{"compound": "V-doped 4H-SiC (P6₃mc, 1.3×10²¹ cm⁻³, 2.78% of Si sites substituted)", "system": "periodically repeated neutral dopants, k site coordinated by 4 C, r2SCAN lattice constants of the pristine host, site symmetry m, no SOC", "method": "HSE06 on r2SCAN geometries", "remark": "not checked against measurements; another form is close in energy, and other methods may prefer it", "share of the conduction band edge on V [%]": 33, "spin splitting of the conduction band edge (minority minus majority) [eV]": -0.033}
{"compound": "tetragonal SnO2 (P42/mnm) with 4.17% of the Sn atoms replaced by V (1.1×10²¹ cm⁻³)", "system": "periodic neutral impurities, r2SCAN lattice of the undoped host, spin-orbit coupling neglected", "method": "DFT-r2SCAN", "remark": "not checked against measurements", "share of the conduction band edge on V [%]": 0.9, "spin splitting of the conduction band edge (minority minus majority) [eV]": 0.003}
{"compound": "vanadium-doped SiGe (F-43m) with a dopant concentration of 3.7×10²⁰ atoms/cm³ (1.56% of the silicon replaced)", "system": "ordered alloy phase, periodic dopants in the neutral charge state, undoped r2SCAN lattice vectors, spin-orbit effects omitted", "method": "DFT-r2SCAN", "remark": "not checked against measurements", "share of the conduction band edge on V [%]": 4.9, "spin splitting of the conduction band edge (minority minus majority) [eV]": 0.003}